With HSE06 hybrid DFT, we obtain for a Ge dangling bond (backed by three Ge) near the interface of HfO2 on Ge(001) (0.6 Å into the Ge from interface 2, the lower (001) face of Ge against HfO2) (remark: one site in one model; this method failed its lab check on Si and SiC) a U_eff (q = 0) of 0.25 eV.

With ωB97M-V with measured sublimation enthalpies, we obtain for the reaction Ir(CH2CHCHCH2)Cp(g) + 5/4 NH3(g) → Ir(s) + 3/4 CpH(g) + CH2CHCHCH2(g) + 5/4 HCN(g) + 3/2 H2(g) (remark: this method missed its lab check) a 298 K reaction enthalpy of 1.87 eV.

With GGA-PBEsol, we obtain for an isolated Ru adatom on Cu(111) with 25% Sb in the top layer (remark: the same calculation in r2SCAN+rVV10 missed its lab check on metal adatoms; the adatom is metastable, as it's lower once it enters or rearranges the surface; the added element's arrangement is assumed) an adatom adsorption energy E_ads (gas-phase atom as zero, negative if bound) of -4.381 eV.

With r2SCAN meta-GGA, we obtain for an O atom (bonded to 2 In, 1 Ga and 1 Zn; to 1 In, 1 Ga and 1 Zn without the defect; 3.45 Å from the defect) at interstitial H (charge -1; as H on metal; nearest metals In at 1.7 Å, Zn at 2.7 Å, In at 2.7 Å, Zn at 3.9 Å and Ga at 3.9 Å) in a-InGaZnO4 at a low density of 5.53 g/cm³ (remark: such values missed their lab check; a learned potential made the glass; usually not the lowest form at this charge; includes a lasting rearrangement of the glass) a C_Q(¹⁷O) of 3.79 MHz and a quadrupole asymmetry parameter η of 0.13.

Calculations on an ordered monolayer of the thiol C11H24OS (R-SH → RS* + ½ H2, R = 11-hydroxyundecyl) on adsorbate-free TiN(100) (areal density 3.74 nm⁻², 1-molecule supercell) with BEEF-vdW on rev-vdW-DF2 geometries (remark: this kind of calculation missed its lab check; such changes were mostly too negative) yield a work function shift ΔΦ on coating of 0.93 eV.

Calculations on F on P's site in zinc-blende BP (F-43m) with DD-RSH-CAM yield a closest fluorine–boron distance, charge state +1 of 1.42 Å, an off-center distance of the F dopant, charge state +1 of 0.56 Å, a closest fluorine–boron distance, charge state 0 of 1.38 Å, an off-center distance of the F dopant, charge state 0 of 0.63 Å, a closest fluorine–boron distance, charge state -1 of 1.39 Å and an off-center distance of the F dopant, charge state -1 of 0.62 Å.

Calculations on an isolated system of one neutral iron atom and one neutral rhenium atom (lowest state found, E_int/V_nn, with V_nn the nuclear repulsion energy) with scalar-relativistic r2SCAN (remark: not checked against measurements; lacks spin-orbit coupling, which matters here) yield a screening function Φ(R = 1.6 Å) of 0.000122, a screening function Φ(R = 1.8 Å) of -2.56e-05 and a screening function Φ(R = 2 Å) of -9.32e-05.

With harmonic transition-state theory on optB88-vdW//rev-vdW-DF2, we obtain for NH3(ads) → NH2(ads) + H(ads) on Ru(0001) at a PhEt precoverage of 1.3 nm⁻² (1.59 nm² cell, PhEt: ethylbenzene) (remark: the same calculation in rev-vdW-DF2 missed its lab check on clean surfaces' barriers) a decadic logarithm of the forward rate coefficient in s⁻¹ at 200 °C of 0.7, a decadic logarithm of the forward rate coefficient in s⁻¹ at 300 °C of 2.8, a decadic logarithm of the forward rate coefficient in s⁻¹ at 400 °C of 4.4, a log10 of the site-normalized backward rate constant in s⁻¹ at unit coverages, 300 °C of 1.3 and a decadic logarithm of the reactive sticking coefficient at 300 °C in the absence of blocking by the layer of -4.9.

With GGA-PBEsol, we obtain for Ga-doped wurtzite Al0.67Sc0.33N with Ga on 8.33% of cation sites (uniform switching path through layered-hexagonal, (0001) film, ε_biax = +3%, one quasirandom Al28Sc16Ga4N48 cell) a P_sp (half the switching charge along c) of 83.4 μC/cm2.

With r2SCAN+rVV10, we obtain for tricarbonyl(2,3-dimethylbutadiene)ruthenium adsorbed on a full inhibitor layer of trimethoxy(propyl)silane (bound by Si(nPr)(OMe)3 + H* → SiC5H13O2* + CH4O; 2.8 per nm²) on amorphous SiO2 film surface with an areal OH density of 4.1/nm² (in-plane cell area 1.45 nm²) (remark: one patch of a glass that a learned potential made; the slab has a lower form) a minimum interatomic distance between H of the adsorbed molecule and O of the inhibitor layer of 2.40 Å, a Δz of the precursor's Ru from the undisturbed layer's top heavy atom, positive above it of 2.5 Å and a net Bader charge of the adsorbed molecule of 0.00 e.

With RPBE-D3//r2SCAN+rVV10, we obtain for AlMe2Cl adsorbed on bare rutile GeO2(110) (coverage 0.93 per nm², intact) (remark: not checked against measurements; depends on the slab's thickness; at best metastable, as a reacted form is lower in r2SCAN+rVV10) an adsorption energy relative to ½ [AlMe2Cl]2 of -1.32 eV.

With r2SCAN with HSE06 band edges + a hydrogenic model with r2SCAN's band mass, we obtain for Na at an interstitial site in inverse spinel Zn2SnO4 (P4_122, no. 91) (dopant-favourable growth limit, μ_Na − μ_Na(elemental) = -1.57 eV) (remark: a lower state may be missing; not checked against measurements) a formation energy at the VBM for charge state 0 of 2.25 eV.

Calculations on Li on Hf's site in monoclinic HfO2 (P21/c) (charge -2, spin 1/2, about C1 symmetry, nucleus: Hf with 7 O at 2.04 to 2.22 Å, 2.21 Å from the atom with the most spin) with DD-PBE0 on HSE06 geometries (remark: this charge is never the stable one; the isotropic part lacks core polarization) yield an isotropic component of the ¹⁷⁷Hf hyperfine tensor of -17.3 MHz and a dipolar ¹⁷⁷Hf hyperfine coupling constant T (A∥ = a_iso + 2T) of -0.73 MHz.

Calculations on an O atom (bonded to 4 Ga at 1.97 to 2.24 Å) in Ga2O3 in the amorphous state (pristine structure from quench run 2) with r2SCAN with semicore states (remark: such values missed their lab check; a learned potential made the glass) yield a C_Q(¹⁷O) of 2.99 MHz.

With BEEF-vdW on rescaled rev-vdW-DF2 geometries, we obtain for Ga in place of one Si atom 0.6 Å below the Co/Si-terminated CoSi(100) surface (remark: the same calculation in rev-vdW-DF2 missed its lab check on pure metals; the clean slab may be magnetic) an E_subst for Ga replacing Si, with μ(Ga) = E(GaH3, gas) − (3/2)E(H2, gas) and μ(Si) = E(solid Si) per atom of -0.87 eV.

With GGA-PBEsol, we obtain for Mg at an interstitial site in diamond-cubic Ge (Fd-3m, no. 227) (q = +2) a distance between Mg and its 4 nearest Ge neighbours of 2.62 Å and a d(Mg–Ge) for the 5th–10th nearest Ge atoms of 2.90 Å.

With scalar-relativistic CCSD(T), we obtain for an isolated system of one neutral boron atom and one neutral bromine atom (lowest electronic state found, relative to the separated-atom limit) (remark: not checked against measurements) an interatomic potential energy U(r) at r = 0.4 Å of 757.3 eV, an interatomic potential energy U(r) at r = 0.45 Å of 546.4 eV, an interatomic potential energy U(r) at r = 0.5 Å of 402.3 eV, an interatomic potential energy U(r) at r = 0.6 Å of 232.3 eV, an interatomic potential energy U(r) at r = 0.7 Å of 143.8 eV and an interatomic potential energy U(r) at r = 0.8 Å of 91.80 eV.

Calculations on the gas-phase reaction HfI4 + cyclo[NHSiH2NHSiH2] → Hf(cyclo[NSiH2NHSiH2])I3 + HI (second reactant: a molecular model of a silazane ring of two Si; surface modeled: silicon nitride) with r2SCAN-D4//ωB97X-D3(BJ) (remark: not checked against measurements; a structure keeps a stray imaginary mode) yield an enthalpic barrier at 298 K from infinitely separated reactants along the singlet reaction path of 38.5 kJ mol⁻¹.

Calculations on the elementary step SiF3CH3* → CH3* + SiF3* on Si-terminated RhSi(011) in the MnP structure (b < a < c setting) with optB88-vdW//rev-vdW-DF2 (remark: the same calculation in rev-vdW-DF2 missed its lab check) yield an E_a from the adsorbed reactant of 1.61 eV and a TS energy vs. gas-phase reactant of 1.20 eV.

With optB88-vdW//rev-vdW-DF2, we obtain for MoO(C2H4)Cl2(a) → MoOCl2(a) + C2H4(a) on the molybdenum (110) surface (remark: the same calculation in rev-vdW-DF2 missed its lab check; further bonds break past the saddle) an E_a from the adsorbed reactant of 0.58 eV.

Calculations on the reaction CH3I* → CH3* + I* on Ni/Si-terminated NiSi(111) with optB88-vdW//rev-vdW-DF2 (remark: not checked against measurements) yield an energy of reaction with all species adsorbed separately of -2.19 eV.

With DFT-LDA, we obtain for polar orthorhombic (Pca21) ZrO2 with Ga on 6.25% of the cation sites and compensating vacancies on 1.56% of the O sites ((001) film at +3% biaxial strain, one quasi-random Zr30Ga2O63 cell, single domain, axis 1 the long one and 3 along the polarization as counted from fluorite) (remark: not checked against measurements) an elastic stiffness constant C44 of 69 GPa, an elastic stiffness constant C55 of 39 GPa and an elastic stiffness constant C66 of 73 GPa.

Calculations on the gas-phase ion-pair dissociation e⁻ + CH2BrI → CH2Br⁺ + I⁻ + e⁻ with r2SCAN-D4//ωB97X-D3(BJ) (remark: not checked against measurements) yield a thermochemical threshold E_th(0 K) of 7.77 eV.

With harmonic transition-state theory on optB88-vdW//rev-vdW-DF2, we obtain for the dissociation of adsorbed NH3 into adsorbed NH2 and adsorbed H on the Si-terminated (021) surface of C49-TiSi2 (indexed with a < c < b) (remark: the same calculation in rev-vdW-DF2 missed its lab check on barriers) a decadic logarithm of the forward rate coefficient in s⁻¹ at 200 °C of 7.5, a decadic logarithm of the forward rate coefficient in s⁻¹ at 300 °C of 8.4, a decadic logarithm of the forward rate coefficient in s⁻¹ at 400 °C of 9.0, a log10 of the site-normalized backward rate constant in s⁻¹ at unit coverages, 300 °C of -1.4 and a log10 of the reactive uptake coefficient per gas-surface collision at T = 300 °C of -1.9.

Calculations on molecular O2 trapped interstitially in an amorphous In/Ga/Zn oxide, In:Ga:Zn = 1:3:2 (mean for sites next to voids, Fermi energy at the conduction band edge, with respect to gaseous O2) with HISS (remark: a learned potential made the glass; not checked against measurements, and a related check on crystals missed; without dispersion) yield a formation energy in charge state 0 of 1.02 eV, a formation energy in charge state -1 of -0.23 eV and a formation energy in charge state -2 of -1.28 eV.

With r2SCAN on r2SCAN+rVV10 geometries, we obtain for an O atom (bonded to O and Al of the surface) of adsorbed atomic O on am-Al2O3 with a surface F concentration of 7.2 at./nm² (adsorbed at a surface density of 0.90 × 10¹⁴ per cm²) (remark: one small patch, and a learned potential made the glass; the surface is metastable, as it has a lower form; a bond of the surface opens) a ground-state Bader charge of O of -0.74 e.

Calculations on the (31-40)-plane 180° domain wall of wz-ZnSe (kinked IDB*, kink spacing 3½ cells, migrating by kink motion) with r2SCAN+rVV10 (remark: this method missed its lab check) yield a normal expansion at the domain wall, δ_⊥ of 9 pm.

Calculations on an In atom (bonded to 5 O; 3.29 Å from the defect) at interstitial H (charge +1; as a hydroxyl; nearest metals Ga at 2.4 Å, In at 2.7 Å, Ga at 2.8 Å, In at 2.9 Å and In at 3.1 Å) in amorphous In-Ga oxide (In:Ga = 1:1) with HSE06 on r2SCAN geometries (remark: such values missed their lab check, which had only other elements; a learned potential made the glass; includes a lasting rearrangement of the glass) yield a ¹¹⁵In NQCC (C_Q) of 169 MHz.

With PBE0-D3(BJ), we obtain for gaseous Nb(O)H3 an electric dipole moment of 2.35 D, a highest occupied molecular orbital eigenvalue, ε_HOMO of -9.15 eV, a calculated HOMO-LUMO separation of 6.35 eV, an E_ZPVE of 58.2 kJ mol⁻¹, a molar entropy under standard conditions of pressure, 298 K of 256 J/(mol K) and a harmonic frequency of the strongest IR band of 1806 cm⁻¹.

With r2SCAN+rVV10, we obtain for a short-circuited Ta(110)/ZrO2(001)/Ta(110) capacitor with a polar Pca2_1 film (8 cation layers thick, bcc Ta strained to match the film, single domain with abrupt interfaces, polarization relative to cubic fluorite) (remark: not checked against measurements) a principal strain ε_min of the electrode constrained to the film lattice (negative if compressive) of -3.6 % and a highest eigenvalue of the in-plane strain tensor of the electrode matched to the film (tension positive) of -1.8 %.

Calculations on a Zn atom (bonded to 4 O; 2.49 Å from the defect) at interstitial H (charge +1; as a hydroxyl; nearest metals Zn at 2.5 Å, Zn at 2.5 Å, Zn at 2.5 Å, In at 2.6 Å and In at 2.7 Å) in amorphous oxide with a metal composition of In:Ga:Zn = 2:1:2 with LAK on r2SCAN geometries (remark: such values missed their lab check; a learned potential made the glass; the structure isn't a minimum in HSE06) yield a ⁶⁷Zn C_Q of -11.1 MHz.

Calculations on the reaction RuCpEt(CO)2 → RuC9H10O2* (in which the surface's Si-N bond parts; RuCpEt(CO)2 = dicarbonyl(cyclopentadienyl)(ethyl)ruthenium) at a full inhibitor layer of acetylacetone (enol) (bound by Hacac + NH2* → C5H7O2* + NH3; 3.4 per nm²) on amorphous Si3N4 surface with 4.3 NH2 nm⁻² and 4.3 NH nm⁻² (1.16 nm² slab cell, gas phase at 10 Pa) with transition-state theory on optB88-vdW//r2SCAN+rVV10 (remark: not checked against measurements; from a constrained structure, not a true saddle; its edge-sharing tetrahedra may be unusually reactive; one patch of a glass that a learned potential made; the slab has a lower form; with estimated vibrations) yield a log10 of the surface reaction rate constant relative to the adsorbed state, k in s⁻¹, T = 250 °C of -40.2.